According to PBEsol, Mo2H (#141) has an energy of formation of 0.06 eV per atom.
According to SCAN, SrCuSb (#187) has an energy of formation of -0.77 eV per atom.
According to HSE06, CsInRuH6 (#149) has an energy of formation of -0.21 eV per atom.
At the WC level, Ba2Y2Li3Ag (#107) (remark: doubtful: it includes the strain energy of another functional's geometry) shows an energy of formation of 0.04 eV per atom.